Simulation summary

We ran optB88-vdW//rev-vdW-DF2 on the reaction MoO2I2* + Al* → MoO2I* + AlI* on Mo(321) (remark: the same calculation in rev-vdW-DF2 missed its lab check) and found that its energy barrier measured from the isolated adsorbed reactants is 0.37 eV.

We ran optB88-vdW//rev-vdW-DF2 on the reaction Ru(C2H5)Cl3* + H* → RuCl3* + C2H6* on Ru(0001) (remark: the same calculation in rev-vdW-DF2 missed its lab check; only an estimate, as no saddle converged; further bonds break past the saddle) and found that its energy barrier measured from the isolated adsorbed reactants is 0.81 eV.

When the reaction Rh(acac)(CO)2* + O* → Rh(CH3C(O)CHC(CH2)O)(CO)2* + OH* on Rh(111) precovered with 5.1 O per nm² (1.57 nm² cell, acac: acetylacetonate) is calculated with RPBE//rev-vdW-DF2, the energy barrier measured from the isolated adsorbed reactants is 1.24 eV.